First-principles data

Formula & Case & Theory & Remark & d$_{NN}$(S–F) at q = +1 [angstrom] & off-center displacement of S (charge state +1) [angstrom] & d$_{NN}$(S–Al) at q = 0 [angstrom] & off-center displacement of S (charge state 0) [angstrom] & d$_{NN}$(S–Al) at q = -1 [angstrom] & off-center displacement of S (charge state -1) [angstrom] \\
\hline
alpha-AlF$_{3}$ & S substituting for F & DD-RSH-CAM & this charge state isn't settled & 1.69 & 1.02 & 2.22 & 0.81 & 2.12 & 0.83 \\